Calculated properties

We ran r2SCAN-D4/SMD//B3LYP-D4 on the wet-etch step in which aqueous OH⁻ breaks the W-O bond of the WO₃ cluster model WO₂(OH)-OWO₂OH (3 further explicit waters, etchant at 1 mol/L, hydrolysis) (remark: this method missed its lab check; the vibrations don't confirm a saddle; includes the metal's uptake of water; the metal may hold too few waters; forms with a further bridge, which can be much lower, were left out) and found that its transition-state Gibbs energy with respect to the separated reactants (W–O scission, 25 °C) is -87.9 kJ/mol.

We ran RPBE//rev-vdW-DF2 on the reaction Zr(CH3O)(MeCp)2(CH2)* → Zr(CH3O)(MeCp)2* + CH2* on Si-terminated ZrSi2(021) (axes c < a < b) (remark: this method puts whole depositions too far uphill) and found that its reaction energy for separately adsorbed reactants and products is 0.36 eV.

We ran HSE06 on Ga-on-Al substitution close to the Al₂O₃/GaN(0001) heterointerface (4.8 Å into the amorphous Al2O3 from interface 1, the Ga face, (0001), of GaN against Al2O3, at a site bonded to 4 O) (remark: one site in one model; one charge is only metastable; the glass itself may hold the carrier; this method missed its lab check; includes rebonding) and found that its 1D configuration coordinate offset ΔQ, charge states 0/-2 is 14.2 amu^½ Å.

We ran LAK on r2SCAN geometries on an In atom (bonded to 6 O; 3.66 Å from the defect) at an O vacancy (charge 0; the missing O was bonded to 2 In and 1 Ga; nearest metals In at 1.4 Å, Ga at 1.8 Å, In at 2.9 Å, In at 3.3 Å and Zn at 3.5 Å) in amorphous In-Ga-Zn oxide (In:Ga:Zn = 3:1:1) (remark: such values missed their lab check, which had only other elements; a learned potential made the glass; includes a lasting rearrangement of the glass) and found that its QCC C_Q for In-115 is -161 MHz.

When cleavage on the (001) plane of ZrO2 (P42/nmc) (tetragonal structure, cut between atomic planes 0.56 Å apart, with O outermost on both sides, reconstructed in a cell of 3.60 × 7.20 Å) is calculated with PBEsol on rescaled r2SCAN geometries (remark: not checked against measurements), the relaxed W_sep (two-surface total, lowest-energy r2SCAN geometry found) is 2.65 J/m².

When an O atom (bonded to 1 In, 1 Ga and 1 Zn; 3.75 Å from the defect) at interstitial H (charge +1; as a hydroxyl; nearest metals Zn at 2.3 Å, In at 2.4 Å, Ga at 2.6 Å, In at 2.6 Å and Ga at 2.8 Å) in non-crystalline In–Ga–Zn oxide with [In]:[Ga]:[Zn] = 1:2:1 is calculated with r2SCAN (remark: not checked against measurements; a learned potential made the glass; without the cell's charged background, about 0.2 eV higher per unit of positive charge; with the core hole its sign may differ), the initial-state O 1s core-level binding energy shift relative to the O average in the defect-free film is -0.38 eV and the initial-state contribution to the O 1s binding energy shift, referenced to the same atom with no defect present is 0.22 eV.

We ran binary-encounter-Bethe (BEB) theory on G0W0 levels//ωB97X-D3(BJ) on gaseous GeCl(NMe2) (name: chloro(dimethylamido)germanium) (remark: not checked against measurements) and found that its total ionisation cross section σ_ion for 70 eV electrons is 15.6 Å², its total ionisation cross section σ_ion for 100 eV electrons is 14.9 Å², its total ionisation cross section σ_ion for 200 eV electrons is 11.5 Å², its total ionisation cross section σ_ion for 500 eV electrons is 6.57 Å² and its total ionisation cross section σ_ion for 1000 eV electrons is 3.94 Å².

When GaN (P63mc) at a doping level of 1.2×10²¹ cm⁻³ (2.78% substitution of Ga by Y) (periodic array of neutral dopants, at the undoped r2SCAN lattice) is calculated with r2SCAN (remark: not checked against measurements), the mean linear strain ε_lin if the fixed-cell constraint were released is 0.464 %, the relative change in lattice parameter c on relaxing the cell is 0.344 %, the relative linear expansion perpendicular to c expected on cell optimization is 0.523 %, the (Δa/a)/N_dopant is 3.80 Å^3 and the calculated lattice-strain component of ΔEg upon doping is -0.087 eV.

When a Ge_Al center in zinc-blende AlSb (charge -1, Ge relaxed off the site, like an interstitial beside a vacancy) is calculated with PBEsol (partly with r2SCAN force constants) + T-matrix (remark: not checked against measurements; the defect's scattering is probably a little low; a charged defect's resonance can depend on the cell's size; from a small supercell, whose images affect the defect strongly), the lowest phonon scattering resonance frequency (sharp or broad) from phase-shift analysis is 2.2 THz.

When an adatom of Ni on free-standing monolayer MoS2 (2H) under 4% biaxial tension is calculated with rev-vdW-DF2 (remark: not checked against measurements), the E_form (neutral, fcc Ni reference) is 1.29 eV.

When an Arᵢ center in cubic diamond (C) (neutral) is calculated with r2SCAN, the nearest-neighbor Ar–C distance is 1.47 Å, the k_stretch(Ar–C) for the nearest C is 49.0 eV/Å², the d(Ar–C) for the 2nd–3rd nearest C atoms is 1.69 Å and the radial force constant kr between Ar and each of the 2nd to 3rd closest neighbouring C atoms is 16.7 eV/Å².

When the reaction Ru(C2H4)Cl3* → RuCl3* + C2H4* on Al/Ru-terminated RuAl(110) is calculated with rev-vdW-DF2 (remark: this method missed its lab check), the activation barrier relative to the adsorbed reactant is 0.16 eV.

When a Zn atom (bonded to 4 O at 1.93 to 2.05 Å) in non-crystalline In–Ga–Zn oxide with [In]:[Ga]:[Zn] = 1:3:6 (defect-free, quenched sample 8) is calculated with r2SCAN (remark: such values missed their lab check; a learned potential made the glass), the ⁶⁷Zn quadrupole coupling constant (C_Q) is -17.8 MHz and the asymmetry parameter η of the electric field gradient tensor is 0.82.

We ran r2SCAN+rVV10 on polar orthorhombic (Pca2_1) HfO₂, Sr on 3.12% of cation sites, compensating O vacancies on 1.56% of O sites, uncompensated O vacancies on 1.56% of O sites (stress-free, one quasi-random Hf31SrO62 cell) (remark: not checked against measurements) and found that its average clamped static dielectric constant is 21.2, its one third of the trace of the optical dielectric tensor is 4.83, its static dielectric constant along the long a axis at fixed strain is 18.9, its εb at fixed strain (static) is 22.4 and its clamped static relative permittivity along the polar axis c is 22.2.

When one impact of a neutral 25 eV F atom on adsorbate-free TiN(100) (incident along the normal, aimed at a point 0.1 Å from the highest Ti atom, on a line that passes 0.10 Å from Ti 0.2 Å below the top and 0.10 Å from N 2.2 Å below the top, slab at 0 K, depths below the host's highest atom, negative above it) is calculated with r2SCAN molecular dynamics (remark: one trajectory, not a mean), the E_kin,slab(t = 27.9 fs) is 8.30 eV, the E_kin,slab(t = 68.9 fs) is 9.12 eV and the E_kin,slab(t = 151.7 fs) is 7.81 eV.

We ran PBEsol on the band of the bend of OH bonded to Si (mixed with the Si-O stretch of OH bonded to Si; motion of the slab's own bonds; the higher in wavenumber of 2 such; one mode per cell) at the reacting site before the step O-SiMe3* + AlMe2(OiPr) → O-AlMe(OiPr)* + SiMe4 (earlier: SiMe3(NMe2) binds at O-H and loses NMe2 as HNMe2) on α-cristobalite SiO₂(101) slab bearing 4.9 single silanols (≡Si-OH) per square nanometer of surface (1.6 nm² cell) (remark: not checked against measurements; rough, from few k-points) and found that its IR band intensity per simulation cell (sum over both field directions parallel to the surface) is 81 km/mol.

When AlI₃* → AlI₂* + I* on Al/Ir-terminated IrAl(110) with 2.9 preadsorbed PF₃ per nm² (1.02 nm² cell) is calculated with harmonic transition-state theory on RPBE//rev-vdW-DF2 (remark: an adsorbed state may be short-lived; the saddle has no imaginary mode on a rigid slab; the layer rearranges into a higher form than its reference, and a lower one may exist; may be too fast, as any rise to the separated fragments isn't counted), the log10 k_fwd (s⁻¹) at 200 °C is 10.8, the log10 k_fwd (s⁻¹) at 300 °C is 11.1 and the log10 k_fwd (s⁻¹) at 400 °C is 11.4.

When acetylacetone (enol) adsorbed on bare tetragonal SrTiO3(001), SrO-ended (coverage 0.83 per nm², intact) is calculated with r2SCAN+rVV10 (remark: the real surface's reconstruction is left out; at best metastable, as a reacted form is lower in r2SCAN+rVV10; a bond of the surface opens), the net QTAIM charge of the adsorbate is -0.38 e and the vacuum energy level shift on adsorption is 1.00 eV.

We ran r2SCAN on an O atom (bonded to 2 Ga and 1 Zn; 3.53 Å from the defect) at interstitial H (charge -1; as a hydroxyl; nearest metals Ga at 2.4 Å, Ga at 2.5 Å, Ga at 2.9 Å, Ga at 3.0 Å and Ga at 3.2 Å) in amorphous gallium zinc oxide with an atomic Ga:Zn ratio of 5:1 (remark: not checked against measurements; a learned potential made the glass; metals trap two of the electrons; includes a lasting rearrangement of the glass; without the cell's charged background, about 0.2 eV higher per unit of positive charge; with the core hole its sign may differ) and found that its initial-state O 1s core-level binding energy shift relative to the O average in the defect-free film is -0.15 eV and its initial-state contribution to the O 1s binding energy shift, referenced to the same atom with no defect present is 0.07 eV.

When the etch step (*Ge)GeH2(OH) + HCl(g) → *GeH + GeH2Cl(OH)(g) (HCl breaking the last Ge-Ge back bond) on (111)-oriented germanium in which every top surface atom carries one H atom (1.25 nm² cell) is calculated with r2SCAN+rVV10, the transition-state shift in the cell's outward dipole moment, referenced to the surface before the step is -0.10 e Å, the Hirshfeld charge of the reacting Cl in the TS is -0.26 e, the Hirshfeld charge of the reacting H in the TS is -0.03 e and the outward dipole difference per cell, μ_final − μ_initial, between the surfaces after and before the step, with any gaseous product desorbed is 0.14 e Å.

We ran r2SCAN on an O atom (bonded to 3 In and 1 Ga; 2.94 Å from the defect) at an O vacancy (charge 0; the missing O was bonded to 2 In and 1 Ga; nearest metals In at 1.6 Å, Ga at 1.6 Å, In at 2.3 Å, In at 3.2 Å and Ga at 3.5 Å) in amorphous indium gallium oxide with an atomic In:Ga ratio of 3:1 (remark: such values missed their lab check; a learned potential made the glass) and found that its ¹⁷O NMR quadrupolar coupling parameter C_Q is 2.70 MHz and its asymmetry parameter η of the electric field gradient tensor is 0.48.

We ran r2SCAN on an O atom (bonded to 3 Ga; 3.24 Å from the defect) at an O vacancy (charge 0; the missing O was bonded to 1 In, 1 Ga and 1 Zn; nearest metals Ga at 1.5 Å, In at 1.6 Å, Zn at 2.2 Å, Ga at 3.3 Å and Ga at 3.6 Å) in non-crystalline In–Ga–Zn oxide with [In]:[Ga]:[Zn] = 1:4:1 (remark: not checked against measurements; a learned potential made the glass; with the core hole its sign may differ) and found that its initial-state O 1s core-level binding energy shift relative to the O average in the defect-free film is 0.11 eV and its initial-state contribution to the O 1s binding energy shift, referenced to the same atom with no defect present is 0.12 eV.

We ran r2SCAN+rVV10 on the band of the Hf-Cl stretch of Cl bonded to Hf (one mode per cell) at the reacting site after the step MoCl5 → MoCl4* + Cl* on (1̄11)-oriented monoclinic HfO₂ with a bare surface (1.3 nm² cell) (remark: the product may have lower forms) and found that its ⟨d⟩ of the stretching bonds is 2.397 Å and its Cartesian force constant of the bonded pair projected onto the bond axis is 10.0 eV/Å².

When Ni(CH₃N(CH₃)CH₂CHN(CH₃)CH₃) adspecies on the Al-terminated (100) surface of NiAl is calculated with rev-vdW-DF2 (remark: this method missed its lab check), the energy of formation from Ni(s), CH₄(g), NH₃(g) and H₂(g) is 3.62 eV.